First-principles data

## diamond cubic Si in Fd-3m, cubic, interstitial vanadium diffusion, path: the lowest for long-range travel, charge +2
r²SCAN results
remark: this method missed its lab check
diffusion barrier at -1.5% volume change under isotropic (hydrostatic) strain: 1.660 eV
diffusion barrier at +1.5% volume change under isotropic (hydrostatic) strain: 1.515 eV
activation energy for migration in the most favorable orientation, (001) biaxial strain of -2%: 1.664 eV
activation energy for migration in the most favorable orientation, (001) biaxial strain of +2%: 1.434 eV
migration energy at -1% strain under uniaxial stress along [110], most favorable orientation: 1.587 eV
migration energy at +1% strain under uniaxial stress along [110], most favorable orientation: 1.540 eV

## loss of one H atom from adsorbed CH2OH to the surface, forming CHOH* and H*, on Al-terminated RuAl(100)
harmonic transition-state theory on RPBE//rev-vdW-DF2 results
200 °C forward rate constant, log10(k/s⁻¹): -7.0
300 °C forward rate constant, log10(k/s⁻¹): -3.5
400 °C forward rate constant, log10(k/s⁻¹): -1.0
log10 of the site-normalized backward rate constant in s⁻¹ at unit coverages, 300 °C: 6.5

## Ti5Si3 in P63/mcm, 0.2 at.% excess Si
RPBE + transition-state theory with r2SCAN vibrations results
remark: the same calculation in r2SCAN missed its lab check on diffusion in compounds; a lower path may exist
Arrhenius activation energy of the basal-plane mass-transport diffusion coefficient of Ti (not the tracer coefficient) at 300 °C: 4.51 eV
base-10 logarithm of the in-plane (basal) diffusion coefficient of Ti for net transport rather than tracer motion, in cm²/s, at 100 °C: -62.2
base-10 logarithm of the in-plane (basal) diffusion coefficient of Ti for net transport rather than tracer motion, in cm²/s, at 300 °C: -40.9
base-10 logarithm of the in-plane (basal) diffusion coefficient of Ti for net transport rather than tracer motion, in cm²/s, at 400 °C: -35.0

## HfZrO4 in Pc, monoclinic, N at an interstitial site (N_i), polar orthorhombic phase, alternating Hf and Zr (001) layers, charge state +1, C1 symmetry
HSE06 at r2SCAN's lattice results
minimum N-O bond distance at the defect site: 1.391 Å

## acid dissociation [Zn(HO2)(H2O)5]⁺(aq) ⇌ [Zn(HO2)(OH)(H2O)3](aq) + H2O + H⁺(aq), ligand, in any protonation state: peroxide
ωB97M-V/C-PCM//B3LYP-D4 with no outer waters and a literature proton hydration energy results
remark: the same calculation in ωB97M-V/SMD missed its lab check
pK_a at 25 °C: 7.7

## the gas-phase dissociative electron attachment e⁻ + SnF4(C2H4) → SnF3(C2H4) + F⁻
B2GP-PLYP-D3(BJ)//ωB97X-D3(BJ) results
remark: not checked against measurements
0 K thermochemical limit for the reaction: 1.14 eV

## amorphous InGaZnO4 with a low mass density of 4.75 g cm⁻³, O atom (bonded to 1 In and 3 Zn; 3.64 Å from the defect) at interstitial H (charge -1; as a hydroxyl; nearest metals Ga at 2.4 Å, Zn at 2.6 Å, In at 2.8 Å, Zn at 3.3 Å and Zn at 3.4 Å)
HSE06 on r2SCAN geometries results
remark: such values missed their lab check; a learned potential made the glass; metals trap two of the electrons, and in HSE06 such forms are almost never as stable as charge +1; includes a lasting rearrangement of the glass; the sign means little, as η is near 1
¹⁷O quadrupolar coupling constant C_Q: -2.86 MHz

## loss of one H atom from adsorbed SiH3CH2CHCH2 to the surface, forming SiH2CH2CHCH2* and H*, on Si-terminated NiSi2(111)
optB88-vdW//rev-vdW-DF2 results
remark: the same calculation in rev-vdW-DF2 missed its lab check
activation barrier relative to the adsorbed reactant: 0.81 eV
apparent activation energy relative to the gas-phase reactant: -0.30 eV